Calculated properties

According to r2SCAN meta-GGA, Nb4TaHfB8 (C2/m) (under biaxial strain of +1.5% in the (001) plane) has a maximum first-shell Ta–neighbour separation r_max of 2.520 Å and an out-of-plane strain normal to (001) of -0.560 %.